First-principles data

- Ge (Fd-3m), ordered alloy with Ga substituting for 1 of 16 Ge atoms, cell formula Ge15Ga, SG F-43m, charge 0: PBEsol lattice constant a_avg expressed for the parent unit cell 5.675 angstrom
- W (Im-3m), ordered alloy with Sc substituting for 1 of 16 W atoms, W15Sc (Pm-3m), neutral cell: r2SCAN lattice constant a_avg expressed for the parent unit cell 3.175 angstrom
- Mo (Im-3m), ordered alloy with Pt substituting for 1 of 16 Mo atoms, Mo15Pt (Pm-3m), neutral cell: PBEsol lattice constant a_avg expressed for the parent unit cell 3.131 angstrom
- Ru (P63/mmc), ordered alloy with Ti substituting for 1 of 16 Ru atoms, cell formula Ru15Ti, SG P-6m2, charge 0: PBEsol lattice constant a_avg expressed for the parent unit cell 2.694 angstrom, mean c lattice constant per host cell 4.270 angstrom
- TiN (Fm-3m), ordered alloy with P substituting for 1 of 8 N atoms, neutral Ti8N7P cell of symmetry Fm-3m: r2SCAN lattice constant a_avg expressed for the parent unit cell 4.341 angstrom
- InP (F-43m), ordered alloy with Si substituting for 1 of 8 In atoms, cell formula In7SiP8, SG F-43m, charge 0: PBEsol lattice constant a_avg expressed for the parent unit cell 5.826 angstrom
- Cu (Fm-3m), ordered alloy with Zn substituting for 1 of 16 Cu atoms, Cu15Zn cell with Im-3m symmetry, no net charge: r2SCAN lattice constant a_avg expressed for the parent unit cell 3.586 angstrom